| Compound | Symmetry | Case | Theory | Result |
|---|---|---|---|---|
| cubic CaZrF6 | Fm-3m | - | r2SCAN | shear modulus 24 GPa; Young's modulus 64 GPa |
| Cr2Ir | Fd-3m | - | r2SCAN | energy of formation 0.0 eV/atom |
| A15 Mo3Si | Pm-3n | - | r2SCAN | energy given off on taking up solid S 1.37 eV per S atom; mass that the first step takes up as S 27.1 % |
| Ti3Ni4As4 | P-43m | double counting: fixed, bands: r2scan, kelvin: 600 | r²SCAN+DMFT at 600 K with a fixed double counting, paramagnetic | instantaneous local moment by DMFT 1.554 μB |
| Ti3Sn7O20 | Cmmm | - | r2SCAN | net moment 0.0 μB/atom |
| ZrAgZn | P63/mmc | - | r2SCAN | net moment 0.0 μB/atom |
| SrZn2As2 | P-3m1 | - | AFQMC on the volume (with the RPA's size correction) | bulk modulus by AFQMC 63.3 GPa; volume by AFQMC 22.44 Å³ per atom; correction by AFQMC to the volume 0.3 % |
| ordered Sc0.25Ga0.75N | Cm | - | r2SCAN | energy of formation -0.9 eV/atom |
| Sc4Ni3Si | Amm2 | - | r2SCAN | energy of formation -0.5 eV/atom |
| Y2(SeO3)2(SeO4) | C2/c | (010) surface plane | r2SCAN | surface energy 0.3 J/m2 |
| TiNiPt6 | P4/mmm | - | r2SCAN | largest atomic moment 1.09 μB; magnetisation 0.00 T; size of the spin polarisation at Fermi level 0.00 %; lead of parallel spins over the best other order -62 meV per magnetic atom |
| stannite Ag2CdGeSe4 | I-42m | - | r²SCAN+rVV10 | shear modulus 12 GPa; Young's modulus 34 GPa |
| LaIn2Bi2 | Cmcm | - | r²SCAN+rVV10 | net moment 0.0 μB/atom |
| K2WCl6 | I4/mmm | - | r2SCAN | volume 27 Å³/atom |
| SrBe2N2 | I4/mcm | - | HSE06 | calculated least direct gap 3.25 eV |
| CuPN2 | I-42d | - | r²SCAN+rVV10 | net moment 0.0 μB/atom |
| LiFeAlH6 | P63 | - | r2SCAN | calculated gap's slope with the logarithm of the volume 0.08 eV; gap's slope with pressure -2.1 meV per GPa; calculated least direct gap's slope with the logarithm of the volume 0.08 eV |
| Ba3V2O7 | I4/mmm | (001) surface | r2SCAN | work function 1.2 eV |
| Cu2Al2Se3S | C2 | - | the RPA on a reaction (on r²SCAN's orbitals) | energy to give off solid Se by the RPA 1.31 eV per Se atom |
| double perovskite Mn2CrSbO6 | - | - | r²SCAN+U | calculated band gap 2.4 eV |
| NaYMnWO6 | P21 | - | r²SCAN+U | net moment 0.0 μB/atom |
| GeF4 | I-43m | - | r²SCAN+rVV10 | energy of formation -2.6 eV/atom |
| 6H-perovskite Ba3GdRu2O9 | - | - | r2SCAN | largest atomic moment 6.81 μB; magnetisation 0.00 T; lead of parallel spins over the best other order -27 meV per magnetic atom |
| double perovskite NaLa2TaO6 | - | - | HSE06 | calculated band gap 5.7 eV |